monoclinic MgCo$_3$O$_4$ (space group No. 6) was studied in rigid-ion Morse (force field) (remark: without LO-TO splitting), where its top zone-centre optical mode equals 610 cm^-1.
Within PET-OMat-S+D3(BJ) (machine-learned potential), tetragonal BaCu$_2$PCl (space group No. 107) (remark: without LO-TO splitting) is found to have a top zone-centre optical mode of 395 cm^-1.
rhombohedral PbCdSe$_2$ (space group No. 160) was studied in PET-MAD-S 1.6 (machine-learned potential) (remark: without LO-TO splitting), where its top zone-centre optical mode equals 175 cm^-1.
Within PBE+D3, trigonal InBNP (space group No. 156) (remark: without LO-TO splitting) is found to have a top zone-centre optical mode of 918 cm^-1.